Simulation summary

CNC(CH₂)NC adsorbed on O-precovered Ru(0001) with 9.8 O atoms per nm², simulation cell of 1.02 nm² in the surface plane by RPBE//rev-vdW-DF2 (remark: the same calculation in rev-vdW-DF2 missed its lab check on clean surfaces) => formation energy relative to CH$_4$(g), NH$_3$(g) and H$_2$(g) 8.61 eV, ΔΔE_ads vs. clean surface (positive = weaker binding) 1.20 eV
CH3CH adsorbed on Co/Si-terminated CoSi(100) by RPBE//rev-vdW-DF2 (remark: the same calculation in rev-vdW-DF2 missed its lab check) => formation energy (reference species: CH$_4$(g), H$_2$(g)) 2.06 eV
BI on Mo(110) by rev-vdW-DF2 (remark: this method missed its lab check; some starts fell apart, so it may be short-lived) => formation energy relative to BH$_3$(g), HI(g) and H$_2$(g) -2.64 eV
CH3O adsorbed on Rh(111) precovered with 6.0 CO per nm², 1.01 nm² cell by RPBE//rev-vdW-DF2 (remark: the same calculation in rev-vdW-DF2 missed its lab check on clean surfaces) => formation energy relative to CH$_4$(g), H$_2$O(g) and H$_2$(g) 1.58 eV, ΔΔE_ads vs. clean surface (positive = weaker binding) -0.10 eV
CCHCHCCCHO on Ir(211) by rev-vdW-DF2 (remark: this method missed its lab check) => formation energy relative to CH$_4$(g), H$_2$O(g) and H$_2$(g) 6.09 eV
Cl_O defect in a-In-Ga-Zn-O with a cation ratio of In:Ga:Zn = 1:1:4, at an O site originally bonded to Ga at 1.85 Å, Ga at 1.85 Å, Zn at 1.92 Å, Fermi level at the conduction band minimum, against ½Cl2 and ½O2 by r2SCAN meta-GGA (remark: a learned potential made the glass; not checked against measurements; one site in one model) => charged-state formation energy (q = +1) 2.05 eV
interstitial O in amorphous InGaZnO4 of low density (5.24 g/cm³), at a site where it rests at charge 0 as a peroxide ion, with O bonded to Ga at 1.91 Å, Ga at 1.95 Å, and O bonded to In at 2.17 Å, Fermi level at the conduction band minimum, against ½O2 by HSE06 (relaxed in HSE06) (remark: a learned potential made the glass; not checked against measurements, and a related check on crystals missed; one site in one model) => charged-state formation energy (q = 0) 1.18 eV, charged-state formation energy (q = -2) -0.84 eV
CH$_3$CH(CH$_3$)NCHC* on Si-terminated CoSi$_2$(111) by RPBE//rev-vdW-DF2 (remark: the same calculation in rev-vdW-DF2 missed its lab check) => formation energy relative to CH$_4$(g), NH$_3$(g) and H$_2$(g) 6.27 eV